transition-state theory with Eckart tunneling on ωB97M-V//ωB97X-D3(BJ) predicts that the gas-phase protonolysis Nb(N(CH$_{3}$)$_{2}$)5 + H$_{2}$O$_{2}$ → Nb(N(CH$_{3}$)$_{2}$)4(OOH) + HN(CH$_{3}$)$_{2}$ (remark: this method missed its lab check on rates; part of the path wasn't followed, so the barrier may be higher; overstated, as the saddle lies below the reactants) has a log10 per-collision reaction probability (HPL, 100 °C) of -2.0, a log10 per-collision reaction probability (HPL, 200 °C) of -2.8, a log10 per-collision reaction probability (HPL, 300 °C) of -3.4 and a log10 per-collision reaction probability (HPL, 400 °C) of -3.7. transition-state theory with Eckart tunneling on ωB97M-V//ωB97X-D3(BJ) gives the gas-phase reaction Mo(N(CH3)2)4 + cyclo[NHSiH2NHSiH2] → Mo(cyclo[NSiH2NHSiH2])(N(CH3)2)3 + HN(CH3)2 (second reactant: a molecular model of a silazane ring of two Si; surface modeled: silicon nitride) (remark: not checked against measurements; a structure keeps a stray imaginary mode) a log10 per-collision reaction probability (HPL, 100 °C) of -12.6, a log10 per-collision reaction probability (HPL, 200 °C) of -11.3, a log10 per-collision reaction probability (HPL, 300 °C) of -10.4 and a log10 per-collision reaction probability (HPL, 400 °C) of -9.7. transition-state theory with Eckart tunneling on ωB97M-V//ωB97X-D3(BJ) gives the reaction of SiBr$_{2}$(OH)$_{2}$ with H$_{2}$O to form SiBr(OH)$_{3}$ and HBr in the gas phase (remark: this method missed its lab check on rates; part of the path wasn't followed, so the barrier may be higher) a log10 per-collision reaction probability (HPL, 100 °C) of -12.2, a log10 per-collision reaction probability (HPL, 200 °C) of -10.8, a log10 per-collision reaction probability (HPL, 300 °C) of -9.8 and a log10 per-collision reaction probability (HPL, 400 °C) of -9.1. transition-state theory with Eckart tunneling on ωB97M-V//ωB97X-D3(BJ) predicts that the gas-phase insertion Pt(CH3)3Cp + SiHCl → Pt(SiHClCH3)(CH3)2Cp (remark: this method missed its lab check on rates; may be far slower at low pressure; another path may be far faster) has a log10 per-collision reaction probability (HPL, 100 °C) of -10.6, a log10 per-collision reaction probability (HPL, 200 °C) of -9.8, a log10 per-collision reaction probability (HPL, 300 °C) of -9.2 and a log10 per-collision reaction probability (HPL, 400 °C) of -8.7.